Crystal & Symmetry & Case & Method & Remark & Result \\
\hline
melt-quenched amorphous InGaZnO$_{4}$ (quench rate 3 K/ps) & - & In atom (with a share of the trapped electrons; neighbours O at 2.16, 2.26 and 2.43 Å; nearest metal Zn at 2.92 Å; 3.52 Å from the defect) at interstitial H (charge -1; as a hydroxyl; nearest metals Ga at 2.4 Å, In at 2.7 Å, Ga at 2.7 Å, In at 2.9 Å and Ga at 3.2 Å) & r²SCAN ΔSCF & not checked against measurements; a learned potential made the glass; it may ionize in a larger cell; metals trap two of the electrons, and in HSE06 such forms are almost never as stable as charge +1; without the cell's charged background, about 0.2 eV higher per unit of positive charge & In 3d binding energy relative to the average for indium in the defect-free film -0.47 eV \\
bixbyite In2O3 & Ia-3 & Te on O's site, charge 0, atom: In with 5 O at 2.05 to 2.57 Å and 1 Te at 2.52 Å, 2.5 Å from the defect & HSE06 ΔSCF on r²SCAN geometries & such values missed their lab check, which had only other elements & In 3d binding energy shift with respect to the corresponding site in the pristine bulk 0.14 eV; In 3d BE shift referenced to the mean over In sites in the pristine host 0.15 eV \\
amorphous InGaZnO_x (In/Ga/Zn molar ratio 1/3/6) & - & In atom (with a share of the trapped electrons; neighbours O at 2.12, 2.19, 2.27 and 2.44 Å; nearest metal Zn at 3.04 Å; 2.59 Å from the defect) at interstitial H (charge -1; as a hydroxyl; nearest metals Zn at 2.5 Å, Ga at 2.5 Å, In at 2.6 Å, Zn at 2.6 Å and Zn at 2.9 Å) & HSE06 ΔSCF on r²SCAN geometries & not checked against measurements; a learned potential made the glass; metals trap two of the electrons, and in HSE06 such forms are almost never as stable as charge +1; includes a lasting rearrangement of the glass; without the cell's charged background, about 0.2 eV higher per unit of positive charge & In 3d binding energy relative to the average for indium in the defect-free film -0.60 eV \\
indium zinc oxide (amorphous, 2 In per 1 Zn) & - & In atom (with a share of the trapped electrons; neighbours O at 2.20, 2.21, 2.27, 2.30 and 2.32 Å; nearest metal Zn at 2.91 Å; 2.67 Å from the defect) at interstitial H (charge -1; as a hydroxyl; nearest metals Zn at 2.3 Å, Zn at 2.5 Å, In at 2.7 Å, In at 2.9 Å and In at 2.9 Å) & r²SCAN ΔSCF & not checked against measurements; a learned potential made the glass; it may ionize in a larger cell; metals trap two of the electrons, and in HSE06 such forms are almost never as stable as charge +1; includes a lasting rearrangement of the glass; without the cell's charged background, about 0.2 eV higher per unit of positive charge & In 3d binding energy relative to the average for indium in the defect-free film -0.71 eV \\